Simulation summary

NaNp4O12 (P-1, no. 2)
functional: r2SCAN+U
energy above hull: 28 meV/atom
density: 6.98 g/cm³

Cs2KYbF6 (Fm-3m)
functional: r2SCAN meta-GGA
gap slope with pressure: 0.4 meV/GPa
calculated gap slope with log volume: -0.02 eV
calculated least direct gap slope with log volume: -0.07 eV
log moment slope with log volume: -0.01
hydrostatic bulk modulus: 35.3 GPa

Ag3Au7Zn2 (P2/m, no. 10)
functional: r2SCAN meta-GGA
absorption of a small sphere in water (400 to 700 nm): 27 μm²/μm³
absorption of a small sphere in water (700 to 1350 nm): 1.9 μm²/μm³

TlCrBr4 (C2/c, no. 15)
functional: r2SCAN+U+rVV10 shifted to the HSE06 gap
refractive index at 589 nm (at 43° from c): 2.29
refractive index at 589 nm (along b): 2.31
refractive index at 589 nm (at 17° from a): 2.35

MgNb4Se8 (C2/m)
functional: r2SCAN meta-GGA
states at the Fermi level: 0.040 per eV per atom

Pt8Au (Immm, no. 71)
functional: r2SCAN meta-GGA
mean interband ε2 from 800 to 2500 nm: 54

CaPd2SbH (Cmcm, no. 63)
functional: r2SCAN meta-GGA
interband ε2 (0.5 eV): 21
interband ε2 (0.75 eV): 17
interband ε2 (1 eV): 16
interband ε2 (1.25 eV): 12
interband ε2 (1.5 eV): 8.2
interband ε2 (2 eV): 8.1

Cs2KP (P6_3/mmc, no. 194)
functional: HSE06 hybrid DFT
calculated least direct gap: 1.02 eV
calculated band gap with spin-orbit coupling: 0.81 eV